DFT results

Crystal & Space group & Method & Shear modulus [GPa] & Young's modulus [GPa] \\
\hline
Zr3RuO & #63 & r2SCAN & 74 & 193 \\
L21 Pd2ZrIn & - & r2SCAN & 36 & 99 \\
ordered ZnTe0.5Se0.5 & #115 & r2SCAN+rVV10 & 27 & 70 \\
V2O3(OH)2 & #12 & r2SCAN+rVV10 & 32 & 84 \\
tetragonal La4310 & - & r2SCAN & 94 & 240 \\
InAl3Te4 & P63mc & r2SCAN & 11 & 28 \\
HfNbNi6 & #25 & r2SCAN & 79 & 211 \\
CaSn3 & #221 & r2SCAN & 26 & 67 \\
Bi2Mn13Ga4Si2O28 & #12 & r2SCAN+U & 50 & 134 \\
CoOs & #51 & r2SCAN & 157 & 400 \\
MgHf3N & #63 & r2SCAN & 78 & 194 \\
Hf4CoAg & #123 & r2SCAN & 63 & 163 \\
Sr8Hg7BeS16 & #2 & r2SCAN & 7 & 19 \\
TiRhCu2 & I4/mmm & r2SCAN+rVV10 & 65 & 175 \\
β-LaYbS3 & - & r2SCAN+rVV10 & 34 & 88 \\
LiSr2InGe2 & #62 & r2SCAN+rVV10 & 36 & 85 \\
B2CS & I-42d & r2SCAN+rVV10 & 226 & 506 \\
Y7InMo8F48 & #148 & r2SCAN+U & 15 & 27 \\
Sr4CuGa3 & Pmm2 & r2SCAN & 14 & 38 \\
potassium hexabromohafnate (K2HfBr6) & #14 & r2SCAN+rVV10 & 6 & 16 \\
Sc5Si4 & #92 & r2SCAN & 62 & 154 \\
Mg4AuIn2 & #139 & r2SCAN+rVV10 & 25 & 65 \\
YSc2Mg2 & #139 & r2SCAN & 25 & 64 \\
B2 YCd & - & r2SCAN & 32 & 82 \\